First-principles data

| Compound | Symmetry | System | Functional | Remark | Result |
|---|---|---|---|---|---|
| cubic MgO | Fm-3m | phosphorus substitutional on oxygen, at the chemical-potential limit giving the lowest formation energy, Δμ(P) = -0.18 eV, Δμ(O) = -4.7 eV (elemental references) | r2SCAN with HSE06 band edges | not checked against measurements | charge-state +2 formation energy (EF at the VB maximum) 1.96 eV; charge-state +1 formation energy (EF at the VB maximum) 3.54 eV; charge-state 0 formation energy (EF at the VB maximum) 5.85 eV; charge-state -1 formation energy (EF at the VB maximum) 9.19 eV; E_form (EF at midgap) 5.85 eV |
| SiHOH* → SiOH* + H* on Mo(321) | - | - | harmonic transition-state theory on r2SCAN+rVV10//rev-vdW-DF2 | the same calculation in rev-vdW-DF2 missed its lab check on barriers | lg(k_fwd/s⁻¹) at 200 °C 13.0; lg(k_fwd/s⁻¹) at 300 °C 13.1; lg(k_fwd/s⁻¹) at 400 °C 13.1; log10 kb (s⁻¹ per site, unit coverages) at 300 °C 8.6 |
| bulk α-PbO2-type (Pbcn) SnO2 | - | - | PBEsol on r2SCAN+rVV10 geometries | not checked against measurements | energy above the bulk P42/mnm rutile phase 42.4 meV per cation |
| reaction in which water breaks the Si-Cl bond of aqueous Si(OH)3-Cl | - | neat H₂O, 3 added explicit H₂O, direct route other than the lowest-lying one located, no intermediate adduct | r2SCAN-D4/SMD//B3LYP-D4 | this method missed its lab check | activation free energy at 25 °C (largest rise from the reactants or any earlier minimum) 41.6 kJ/mol |